DFT results

tetragonal Au$_7$Co in I4/mmm
functional: DFT (PBEsol)
DOS near E$_F$ (about ±0.4 eV): 0.731 states/eV per atom
shear modulus (VRH average): 22.12 GPa
Hill Young's modulus E$_H$: 63.61 GPa
maximum spin magnetic moment on a single atom: 1.822 μB
Poisson's ratio (Voigt–Reuss–Hill average): 0.438
isotropic aggregate V$_P$: 3.318 km s⁻¹

trigonal Sb$_3$Ga$_3$N$_5$As in P3m1, biaxial ε$_∥$ = -0.5%, (0001) plane
functional: r²SCAN+D3(BJ)
DOS near E$_F$ (about ±0.4 eV): 0.206 states/eV per atom
energy difference ΔE with respect to the unstrained lattice: 0.894 meV atom⁻¹
mean in-plane normal stress in the tension-positive convention: -1.395 GPa